{"compound": "InMgSiN3", "space_group": "Cc", "method": "PET-MAD-S 1.6 (machine-learned potential)", "formation energy [eV/atom]": -0.93}